Calculated properties

Task: estimate the harmonic transition-state theory on optB88-vdW//rev-vdW-DF2 result for hydrogen transfer to the surface (N(CH₃)₂* → CH₃NCH₂* + H*) on Si-terminated Mo₃Si(110) with an initial Si adatom density of 11.8 nm⁻² (1.35 nm² cell) (remark: the same calculation in rev-vdW-DF2 missed its lab check on clean surfaces' barriers; the surface itself rearranges; the barrier may be too low, as DFT didn't follow the whole path).
Answer: log10 of the forward rate constant in s⁻¹ (200 °C) -2.1, log10 of the forward rate constant in s⁻¹ (300 °C) 0.4, log10 of the forward rate constant in s⁻¹ (400 °C) 2.2 and log10 of the backward rate constant in s⁻¹ (300 °C, per site at unit coverages) 1.8

Q: What does PBEsol on HSE06 geometries give for Ag on Zr's site in monoclinic ZrO2 (P21/c) (charge 0, spin 1/2, about C1 symmetry, nucleus: Zr with 7 O at 2.05 to 2.29 Å, 2.12 Å from the atom with the most spin) (remark: a lower, rearranged state exists; the isotropic part lacks core polarization)?
A: The axial ⁹¹Zr hyperfine coupling b (A∥ = a + 2b) is 0.41 MHz.

Task: estimate the hybrid DFT (HSE06) result for a C–Ge defect pair (C_Si–Ge_Si) in beta-trisilicon tetranitride (in its lowest form at each charge) (remark: not checked against measurements).
Answer: change in formation energy at a hydrostatic volume change of -1.5% (charge -2, Fermi level at the valence band top) 54 meV, change in formation energy at a hydrostatic volume change of +1.5% (charge -2, Fermi level at the valence band top) -64 meV, change in formation energy at -2% biaxial strain in the (001) plane (charge -2, Fermi level at the valence band top) -113 meV, change in formation energy at +2% biaxial strain in the (001) plane (charge -2, Fermi level at the valence band top) 7 meV, change in formation energy at -1% strain under uniaxial stress along [100] in the most favourable orientation (charge -2, Fermi level at the valence band top) -44 meV and change in formation energy at +1% strain under uniaxial stress along [100] in the most favourable orientation (charge -2, Fermi level at the valence band top) -16 meV

Q: What does ωB97X-D3(BJ) give for the gas-phase conversion of SiF₄ to SiF₃OCH₂CH₃ via protonolysis by CH₃CH₂OH with release of HF?
A: The reaction entropy at 298 K and 1 bar is 1.4 J/(mol K) and the zero-point contribution to the reaction enthalpy is -5.7 kJ/mol.

Q: What does RPBE//rev-vdW-DF2 give for the reaction Ir(cod)(Cp)* → Ir(Cp)* + cod* on Ir(100) (cod: 1,5-cyclooctadiene) (remark: this method puts whole depositions too far uphill)?
A: The reaction energy (each species adsorbed separately) is -2.58 eV.

Q: What does transition-state theory on rev-vdW-DF2//r²SCAN+rVV10 give for the reaction B-O-H* + AlMe3 → B-O-AlMe2* + CH4 (next cycle's ligand exchange; following O-H* + BCl3 → O-BCl2* + HCl and then O-BCl2* + H2O → O-BCl(OH)* + HCl and then O-BCl(OH)* + H2O → O-B(OH)2* + HCl; the grafted B is bonded to one O of the surface) on α-cristobalite SiO2(101) with 4.9 single silanols per nm² (1.63 nm² cell) (remark: r2SCAN+rVV10 missed its lab check on barriers)?
A: The log10 of the rate of crossing the barrier in s⁻¹ (from the gas at 1 Torr, per free site, 300 °C) is 4.4, the log10 of the rate of crossing the barrier in s⁻¹ (from the gas at 1 Torr, per free site, 400 °C) is 3.8, the log10 of the rate constant of crossing the barrier in s⁻¹ (from the adsorbed state, 100 °C) is 7.8, the log10 of the rate constant of crossing the barrier in s⁻¹ (from the adsorbed state, 200 °C) is 9.0, the log10 of the rate constant of crossing the barrier in s⁻¹ (from the adsorbed state, 300 °C) is 9.7 and the log10 of the rate constant of crossing the barrier in s⁻¹ (from the adsorbed state, 400 °C) is 10.2.

Task: estimate the r²SCAN ΔSCF on r²SCAN+rVV10 geometries result for a surface Mo atom (bonded to 10 Mo, and to 2 C and Co of the adsorbate; 0.2 Å below the adsorbate-free surface's top heavy atom) beside intact adsorbed Co(CO)3(NO) on bare Mo(110) surface (coverage 0.89 per nm²) (remark: its lab check passed, but had no case like this).
Answer: core-level Mo 3d5/2 binding energy (from the Fermi level, calibrated to one measured line) 227.39 eV, core-level Mo 3d5/2 binding-energy shift (relative to the substrate's own line) -0.51 eV, initial-state part of the Mo 3d5/2 shift (relative to the substrate's own line) -0.49 eV and final-state (screening) part of the Mo 3d5/2 shift (relative to the substrate's own line) -0.02 eV

Task: estimate the hybrid DFT (HSE06) result for Sb interstitial migration in alpha-quartz germanium(IV) oxide (path: the lowest for long-range travel along one line, charge +3) (remark: not checked against measurements).
Answer: migration barrier 0.84 eV

Q: What does ωB97M-V//ωB97X-D3(BJ) give for the reactant complex of the gas-phase protolysis Ti(CH3)Cl3 + N2H4 → Ti(NH2NH)(CH3)Cl2 + HCl (singlet) (remark: not checked against measurements)?
A: The enthalpy at 298 K relative to the separated reactants is -72.7 kJ/mol.

Task: estimate the PBEsol on r²SCAN+rVV10 geometries result for a free-standing (111) film of 6 cation layers cut from polar orthorhombic (Pca21) HfO2 (polar axis c, 1×2 cell, with 2 × (OH⁻ added on the positive face and H⁺ added on the negative face), doped with 1 Si for Hf per 90 Å² cell, dopants in the outermost cation layer at the polarization's negative face) (remark: the same calculation in r2SCAN+rVV10 missed its lab check).
Answer: segregation energy from the film's middle (negative if favorable) -1.180 eV per Si

Q: What does DFT (r2SCAN) give for an O atom (bonded to 1 In and 3 Zn; 2.61 Å from the defect) at an O vacancy holding one H (charge -1; as H on metal; the missing O was bonded to 3 In and 1 Zn; nearest metals In at 2.0 Å, In at 2.1 Å, Zn at 2.4 Å, Zn at 3.2 Å and Zn at 3.2 Å) in amorphous In-Ga-Zn oxide (In:Ga:Zn = 2:1:3) (remark: not checked against measurements; a learned potential made the glass; it may ionize in a larger cell; metals trap two of the electrons, and in HSE06 such forms are almost never as stable as charge +1; includes a lasting rearrangement of the glass; without the cell's charged background, about 0.2 eV higher per unit of positive charge; with the core hole its sign may differ)?
A: The initial-state O 1s binding-energy shift (relative to its element's mean in the defect-free film) is 0.18 eV and the initial-state O 1s binding-energy shift (relative to the same atom without the defect) is -0.30 eV.

Q: What does HSE06-D3(BJ)//r²SCAN+rVV10 give for the reaction ZrI2* + 2 F* → Zr vacancy + ZrF2I2(g) at a top Zr atom (originally bonded to 6 F) on (1̄11) crystal plane of beta-phase ZrF₄, as a surface (1.80 nm² cell) (remark: not checked against measurements)?
A: The desorption energy of the etch product is 2.06 eV.

Q: What does r²SCAN+rVV10 on rev-vdW-DF2 geometries give for an ordered monolayer of the aminosilane C12H29NSi (O-H* + R-SiMe2(NMe2) → O-SiMe2R* + HNMe2, R = octyl) on Si(111), with one OH on each top Si atom (3.13 molecules per nm², 2 per cell) (remark: not checked against measurements; includes a rearrangement of the surface)?
A: The reaction energy per molecule (from the uncoated surface and the gas, negative if favourable) is -0.95 eV.

Task: estimate the PBEsol on r²SCAN geometries result for migration of the In_N–Vac_N pair in AlTiN₂ (I4₁/amd) (an ordered alloy) (remark: not checked against measurements).
Answer: solute-vacancy binding energy (positive if they attract) 1.31 eV

Q: What does rev-vdW-DF2 on r²SCAN+rVV10 geometries give for the reaction Hf-O + H2 → Hf-H + H-O of one molecule with one Hf-O bond in amorphous Hf2Si2O5N2 (at one 2.11 Å bond picked as typical, with the attacked Hf bonded to 4 O and 2 N, and the leaving O to 1 Si and 2 Hf at angles of 97° and 100° to the bond) (remark: not checked against measurements; a learned potential made the glass; other bonds change too; the search is unsure in glasses with a metal)?
A: The energy of the molecule beside the bond before it reacts (relative to the free gas and the empty glass) is 0.45 eV.

Q: What does rev-vdW-DF2 give for H loss from adsorbed Si₃H₈ to give SiH₃SiH₂SiH₂* and H* on the Ni/Si termination of NiSi(111) after preadsorption of 6.9 Cl atoms nm⁻² (1.16 nm² cell)?
A: The Si-H distance in the transition state (breaking bond) is 2.09 Å, the magnitude of the transition state's imaginary frequency (rigid slab) is 493 cm-1, the net Bader charge on the adsorbate in the transition state is 0.04 e and the zero-point correction to the forward barrier is -0.09 eV.

Task: estimate the DFT (r2SCAN) result for an O atom (bonded to 1 In, 2 Ga and 1 Zn; 2.54 Å from the defect) at interstitial H (charge -1; as H on metal; nearest metals Ga at 1.6 Å, Ga at 1.6 Å, Ga at 2.5 Å, Ga at 3.1 Å and Ga at 3.3 Å) in amorphous phase of In-Ga-Zn-O with 1:4:1 cation stoichiometry (remark: such values missed their lab check; a learned potential made the glass; usually not the lowest form at this charge; includes a lasting rearrangement of the glass).
Answer: quadrupole coupling C_Q of ¹⁷O -2.72 MHz and field-gradient asymmetry η 0.28

Task: estimate the hybrid DFT (HSE06) result for Pt on Sn's site in rutile SnO2 (P42/mnm) (in its lowest form at each charge) (remark: not checked against measurements).
Answer: transition level above valence band (+1/0) 0.82 eV, pressure coefficient of the transition level's height above the valence band (+1/0) 7 meV/GPa and pressure coefficient of the transition level's depth below the conduction band (+1/0) 48 meV/GPa

Q: What does r²SCAN+rVV10//rev-vdW-DF2 give for the reaction CH3CH(CH3)NC(C)NCH(CH3)CH3* → CH3CH(CH3)NCC* + CH3CH(CH3)N* on Co/Si-terminated CoSi2(110) (remark: the same calculation in rev-vdW-DF2 missed its lab check)?
A: The activation barrier from the adsorbed reactant is 0.77 eV.

Task: estimate the rev-vdW-DF2 result for the reaction Si3H8* → SiH3SiH2* + SiH3* on Co/Si-terminated CoSi(100) precovered with 3.4 CH2CHCH2 per nm² (1.17 nm² cell) (remark: this method missed its lab check on clean surfaces' barriers; the layer rearranges into a higher form than its reference, and a lower one may exist; it may split as it lands; the barrier may be far too high, as the path may not begin at the reactant's lowest pose; a lower path, on which other bonds change too, may exist).
Answer: activation barrier from the adsorbed reactant 2.32 eV

Task: estimate the ωB97M-V//ωB97X-D3(BJ) result for the reactant complex (RC) of the protolysis Ta(NH₂)₂I₃(g) + NH₃(g) → Ta(NH₂)₃I₂(g) + HI(g) (singlet) (remark: not checked against measurements).
Answer: enthalpy at 298 K relative to the separated reactants -110.5 kJ/mol

Task: estimate the r²SCAN+rVV10 result for a ferroelectric o-phase (Pca21) Hf₀.₅Zr₀.₅O₂ (001) layer between two grounded N-terminated TiN (111) contacts (8 cation planes thick, ordered alloy, rock-salt TiN strained to fit the film, abrupt single-domain model, polarization counted from cubic fluorite, with 1/2 H added for each outermost cation at its top interface, polarized away from the top interface, at the interface that the polarization points away from) (remark: not checked against measurements; an electrode reconstructed; the film reconstructed here).
Answer: areal density of contacts from the film's Zr to the electrode's Ti 5.0 per nm², shortest length of contacts from the film's Zr to the electrode's Ti 3.10 Å, mean length of contacts from the film's Zr to the electrode's Ti 3.56 Å, areal density of contacts from the film's Hf to the electrode's Ti 6.3 per nm², shortest length of contacts from the film's Hf to the electrode's Ti 3.11 Å and mean length of contacts from the film's Hf to the electrode's Ti 3.73 Å

Q: What does HSE06 on r²SCAN geometries give for an O atom (bonded to 2 In and 2 Zn; 3.09 Å from the defect) at an O vacancy (charge +2; the missing O was bonded to 4 Zn; nearest metals Zn at 2.5 Å, Zn at 2.6 Å, Zn at 2.6 Å, Zn at 2.9 Å and Zn at 3.0 Å) in amorphous phase of In-Ga-Zn-O with 5:1:6 cation stoichiometry (remark: such values missed their lab check; a learned potential made the glass)?
A: The quadrupole coupling C_Q of ¹⁷O is 4.69 MHz.

Task: estimate the r²SCAN-D4/SMD//B3LYP-D4 result for the aqueous cleavage of the Si-Si bond of Si(OH)3-SiH2F (a cluster model of silicon) by water (3 further explicit waters, in pure water, associative path) (remark: this method missed its lab check).
Answer: Gibbs energy of the product complex relative to the separated reactants (25 °C) -105.3 kJ/mol

Task: estimate the DFT (r2SCAN) result for a suspended 0.77 nm diameter [110]-oriented nanowire of Al₃Os₂ (I4/mmm) (15 atoms per repeat, as Al9Os6, in a competing spin state with moments of up to 0.4 μB that sum to 2.35 μB) (remark: magnetic here, unlike the bulk, perhaps spuriously).
Answer: relative energy per 15-atom cell (above its spin state with moments of up to 0.29 μB that sum to 1.11 μB) 0.005 eV

Task: estimate the LAK on r²SCAN geometries result for an O atom (bonded to 1 In and 2 Ga; 3.62 Å from the defect) at an O vacancy holding two H (charge +2; as one H on metal and a hydroxyl; the missing O was bonded to 1 In and 2 Ga; nearest metals Ga at 1.9 Å, In at 2.2 Å, Ga at 2.5 Å, Ga at 2.8 Å and Ga at 3.6 Å) in amorphous In-Ga-O with In:Ga = 1:2 (remark: such values missed their lab check; a learned potential made the glass).
Answer: quadrupole coupling C_Q of ¹⁷O 4.46 MHz

Q: What does optB88-vdW//rev-vdW-DF2 give for ring ligand loss from adsorbed Ni(cyclo[C(CHCH₃)CHCHCHCH]) to give Ni* and cyclo[C(CHCH₃)CHCHCHCH]* on the Al termination of Ni₂Al₃(101̄1) (remark: this method puts whole depositions too far uphill)?
A: The reaction energy (each species adsorbed separately) is 0.52 eV.

Q: What does DFT (PBEsol) give for a kink in the close-packed type-B ledge, whose riser is a triangular microfacet, on the (111) surface of cobalt metal (Fm3̄m) (unreconstructed, from the vicinal (13 15 7) surface with kinks 8.6 Å apart and terraces 7.1 Å wide, for the Co atom with 10 neighbours within 2.94 Å)?
A: The outward displacement from the bulk site (normal to the vicinal surface) is 0.01 Å, the mean change in its bond lengths from the bulk is -0.5 %, the centre of its occupied d states (relative to the Fermi level) is -2.14 eV and the atomic magnetic moment is 1.65 μB.

Task: estimate the rev-vdW-DF2 + harmonic transition-state theory result for penetration of atomic oxygen into the silicon-terminated (112) surface of tetragonal-phase WSi₂ (the most weakly bound atom of an adsorbed layer of 4.8 O atoms/nm² (4 per cell), with the others left on the surface, from its most stable site up to 2.15 Å deep to that 2.15 to 4.3 Å deep) (remark: not checked against measurements; a lower route may have been missed).
Answer: log10 of the rate constant in s⁻¹ (200 °C) -12.4, log10 of the rate constant in s⁻¹ (300 °C) -8.0 and log10 of the rate constant in s⁻¹ (400 °C) -4.9

Q: What does r²SCAN+rVV10 give for the etch step (*Ge)SiHCl2 + H(g) → *Ge• + SiH2Cl2(g) (H• breaking the last Si-Ge back bond, from the Si side) on Ge(111) with a full layer of H, one on each top Ge atom (1.25 nm² cell) (remark: its electronic state is in doubt)?
A: The zero-point correction to the reaction energy (from the separated reactants to the separated products) is 0.19 eV.

Task: estimate the hybrid DFT (HSE06) result for O on P's site next to Te on P's site in zinc-blende GaP (F-43m) (charge +1, spin 1/2, about C1 symmetry, nucleus: P with 4 Ga at 2.32 to 2.37 Å, 2.37 Å from the atom with the most spin) (remark: this charge is never the stable one; the isotropic part lacks core polarization).
Answer: principal ³¹P hyperfine value (smallest in size) 65.0 MHz, principal ³¹P hyperfine value (middle in size) 68.3 MHz and principal ³¹P hyperfine value (largest in size) 110 MHz

Task: estimate the DFT (r2SCAN) result for a Ca–F defect pair (Ca_Ga–Fᵢ) in wurtzite gallium mononitride (in its lowest form at each charge) (remark: not checked against measurements).
Answer: relaxation volume (charge -1, Fermi level at the valence band top) 17.7 Å³, relaxation volume (charge -1, Fermi level at the conduction band bottom) 12.0 Å³, slope of the formation energy with tensile biaxial strain in the (001) plane (charge -1, Fermi level at the valence band top) -343 meV/%, slope of the formation energy with tensile strain under uniaxial stress along [100] (charge -1, Fermi level at the valence band top, minimum over orientations) -128 meV/% and slope of the formation energy with tensile strain under uniaxial stress along [100] (charge -1, Fermi level at the valence band top, maximum over orientations) -107 meV/%